Simulation summary

A (001)-oriented surface of titanium nickel antimonide Ti3Ni4Sb4 (I-42m) (TiSb2 termination above 2 Ni, from the bulk band edges) was studied in DFT-r2SCAN, where its ionisation energy equals 4.90 eV. Within DFT-HSE06, a (241)-oriented surface of calcium magnesium telluride Ca3MgTe4 (Cmmm) (Ca2Te2 (out of Ca3MgTe4) termination above Ca3MgTe4, from the bulk band edges) is found to have an ionisation energy of 4.72 eV. the nickel hydrazinium sulfate (001) surface (P-1) (H termination above H and 2 O, from the bulk band edges) was studied in r²SCAN+U+rVV10, where its ionisation energy equals 6.18 eV. The (001) surface of alpha-cristobalite GeO2 (P41212) (ending in O over Ge, from the bulk band edges) was studied in DFT-r2SCAN, where its ionisation energy equals 10.12 eV. A (100)-oriented surface of Zr-Pt-Sn compound ZrPtSn (F-43m) (half a plane of Pt termination above ZrSn, from the bulk band edges) was studied in DFT-HSE06, where its ionisation energy equals 4.78 eV. The (100) surface of Si2Se3S (Cm) (ending in Se over S, from the bulk band edges) was studied in r²SCAN+rVV10, where its ionisation energy equals 6.11 eV. Within DFT-HSE06, a (100)-oriented surface of rubidium mercury tin telluride Rb2HgSnTe4 (I-42m) (2 Te termination above Rb2HgSn, from the bulk band edges) is found to have an ionisation energy of 5.65 eV. Within DFT-HSE06, the (11-1) surface of C12H10MgO5S (C2/c) (ending in H (out of CH3) over H, half a plane of H, C, O, CO, CH2 (out of CH3) and MgH3, from the bulk band edges) is found to have an ionisation energy of 5.60 eV. the thortveitite-type indium disilicate (001) surface (half a plane of In termination above 2 O, from the bulk band edges) was studied in DFT-HSE06, where its ionisation energy equals 8.92 eV. A (100)-oriented surface of silver copper tantalum selenide AgCu2TaSe4 (P-42m) (half a plane of Cu termination above 2 Se, from the bulk band edges) was studied in DFT-HSE06, where its ionisation energy equals 5.07 eV. the lanthanum copper oxytelluride (101) surface (P4/nmm) (Te termination above CuO, from the bulk band edges) was studied in DFT-r2SCAN, where its ionisation energy equals 4.41 eV. Within DFT-HSE06, the Sr3BO3P (10-11) surface (P63/mmc) (half a plane of P termination above Sr, from the bulk band edges) is found to have an ionisation energy of 3.26 eV. the orthorhombic bismuth(III) selenide (100) surface (Pnma) (Se termination above Bi, from the bulk band edges) was studied in DFT-HSE06, where its ionisation energy equals 5.67 eV. the olivine-type SnMg2Se4 (100) surface (Mg termination above 2 Se, from the bulk band edges) was studied in r²SCAN+rVV10, where its ionisation energy equals 6.75 eV. Within r²SCAN+U, the (010) surface of HfMoO4 (C2/m) (ending in O over HfMoO2, from the bulk band edges) is found to have an ionisation energy of 6.51 eV. Within r²SCAN+U, a (101)-oriented surface of potassium sodium iron oxide K2NaFeO3 (Cmme) (KFe termination above 2 O, from the bulk band edges) is found to have an ionisation energy of 3.58 eV. Within DFT-r2SCAN, the (110) surface of MgZnS2 (Pna21) (ending in MgS over MgS, from the bulk band edges) is found to have an ionisation energy of 6.24 eV. The (110) surface of Sr3Ti2VO9 (C2/m) (ending in half a plane of O over SrVO, from the bulk band edges) was studied in r²SCAN+U, where its ionisation energy equals 5.18 eV. Within r²SCAN+rVV10, the thallium tetrathiophosphate (011) surface (Pnma) (S termination above Tl, from the bulk band edges) is found to have an ionisation energy of 5.52 eV. the NiAg2Ba2O2Se2 (001) surface (I4/mmm) (half a plane of Se termination above 2 Ag, from the bulk band edges) was studied in DFT-HSE06, where its ionisation energy equals 6.43 eV. A (100)-oriented surface of barium tantalum molybdenum oxide Ba2TaMoO6 (Fm-3m) (TaMoO4 termination above Ba2O2, from the bulk band edges) was studied in DFT-HSE06, where its ionisation energy equals 4.15 eV. A (010)-oriented surface of bismuth zinc vanadium oxide BiZn2VO6 (P-1) (O termination above ZnO, from the bulk band edges) was studied in DFT-r2SCAN, where its ionisation energy equals 7.34 eV. Within DFT-r2SCAN, the (100) surface of TmNiBi (F-43m) (ending in Ni over TmBi, from the bulk band edges) (remark: 4f levels left out) is found to have an ionisation energy of 3.65 eV. Within DFT-HSE06, the FeMg2TeO6 (001) surface (P1) (Mg termination above 3 O and Te, from the bulk band edges) is found to have an ionisation energy of 4.56 eV. the beryllium hypophosphite (001) surface (P41212) (H termination above P, from the bulk band edges) was studied in DFT-HSE06, where its ionisation energy equals 7.20 eV. Within DFT-HSE06, the GaZn2O2N (100) surface (Cmc21) (ZnO termination above GaN, from the bulk band edges) is found to have an ionisation energy of 6.43 eV. the In2Se2S (101) surface (I41md) (half a plane of In termination above S, from the bulk band edges) was studied in r²SCAN+rVV10, where its ionisation energy equals 6.30 eV. the dilithium naphthalenedicarboxylate (001) surface (P21/c) (H termination above O, from the bulk band edges) was studied in DFT-HSE06, where its ionisation energy equals 6.21 eV. Within DFT-r2SCAN, the spinel zinc aluminum selenide (100) surface (half a plane of Zn termination above 2 Se, from the bulk band edges) is found to have an ionisation energy of 6.16 eV. the CuBaSi2P3 (010) surface (P21/m) (SiP termination above SiP, from the bulk band edges) was studied in DFT-HSE06, where its ionisation energy equals 5.41 eV. The (010) surface of BaBiO2I (Cmcm) (ending in half a plane of I over Ba and Bi, from the bulk band edges) was studied in DFT-r2SCAN, where its ionisation energy equals 6.68 eV. Within r²SCAN+U, the RbVF4·2H2O (11-1) surface (C2/c) (Rb termination above H, from the bulk band edges) is found to have an ionisation energy of 4.48 eV.